Calculated properties

With r2SCAN+rVV10, we obtain for Ge2As2Te5 (P-3m1) a B of 37 GPa.
With r2SCAN, we obtain for La5Ti2O12 (#12) (remark: In frozen waves, with the same functional and other k-points, the mode nearest to the one at 22 cm⁻¹ lies at 4, so that frequency is doubtful) a B of 138 GPa.
With r2SCAN, we obtain for ZrCo6Ge6 (#191) a B of 186 GPa.
Calculations on orthorhombic VIr with r2SCAN yield a B of 276 GPa.
With r2SCAN, we obtain for Ca4SnS5 (#139) a B of 61 GPa.
Calculations on PbSe2 (I4/mcm) with r2SCAN+rVV10 yield a B of 53 GPa.
With r2SCAN, we obtain for Ag2SeF6 (C2/m) a B of 29 GPa.
Calculations on trirutile CuTa2O6 with r2SCAN yield a B of 204 GPa.
With r2SCAN, we obtain for Y2C3 (I-43d) a B of 124 GPa.
Calculations on Ba2Ti5O9 (#25) with r2SCAN+U yield a B of 165 GPa.
Calculations on Ag7Zr6F31 (#148) with r2SCAN yield a B of 88 GPa.
Calculations on Ba5Ru2O10 (#194) with r2SCAN yield a B of 84 GPa.
With r2SCAN, we obtain for Co4N (#221) a B of 229 GPa.
With r2SCAN, we obtain for PrCdTl (#194) a B of 55 GPa.
With r2SCAN, we obtain for Y2Co17 (R-3m) (remark: In frozen waves, with the same functional and other k-points, the mode nearest to the one at 24 cm⁻¹ lies at 50, so that frequency is doubtful) a B of 157 GPa.
Calculations on Ti6Ir7Al16 (Fm-3m) with r2SCAN (remark: In frozen waves, with the same functional and other k-points, the mode nearest to the one at 84i cm⁻¹ lies at 71i, so that frequency is doubtful) yield a B of 166 GPa.